Computed values

crystal; symmetry; system; functional; remark; result
CaAg2GeS4; I-42m; -1.5% uniaxial strain along [001]; PET-MAD-S 1.6 (machine-learned potential); -; "strain energy 0.874 meV per atom; uniaxial normal stress (compression negative) -0.872 GPa"
CrTi3P4; P2/m; -; HISS; not the ground state; calculated VBM–CBM gap 0.00 eV
C6H14N2Te10; P-1; -; optB86b-vdW; -; conduction-band effective mass 0.51 m_0
VPtAl; P6_3/mmc; spins alternating (10-10) planes; optPBE-vdW; -; calculated VBM–CBM gap 0.00 eV
Hf2TiCrN4; Pmm2; +0.8% biaxial strain in the (100) plane; DFT-PBEsol; doubtful: the k-mesh, or the interpolation on it, may be too coarse; total magnetic moment per atom 0.25 Bohr magnetons per atom
Ta5Nb2; I4/mmm; -; PET-OMAD-S (machine-learned potential); -; mean atomic volume 17.6 Å³/atom
Ge2Sn3ZnO6; P4mm; -; r²SCAN+rVV10; -; calculated VBM–CBM gap 0.97 eV
SrTiSb; I4/mmm; -; DFT-r2SCAN; -; D(E) averaged from about 0.2 eV below to about 0.2 eV above E_F 0.971 states/eV per atom